crystal & symmetry & method & remark & energy of mixing ΔE$_{mix}$ (reference states: Cd$_{5}$HgS$_{3}$Te$_{3}$ and Cd$_{5}$HgS$_{3}$Se$_{3}$, both in space group Pm) [meV/atom] \\
\hline
Cd5HgS3Te2Se & Pm & PBE+rVV10L & doubtful: it includes the strain energy of another functional's geometry & 2.311 \\